Computed values

At the vdW-DF2 level, SiH3Cl on p(2×2)-O/Ru(0001), 0.25 ML O in hcp hollows (intact molecule, surface coverage 0.99 nm^-2) (remark: at best metastable, as a reacted form is lower in r2SCAN+rVV10) shows a minimum Cl-Ru distance between adsorbate Cl and surface Ru of 2.85 Å.